As measured, LiB3O5 (Pna21) has a band gap of 7.75 eV (298 K, direct). HSE06 predicts that LBO (LiB3O5) (space group #33) has a calculated minimum direct band gap of 8.35 eV.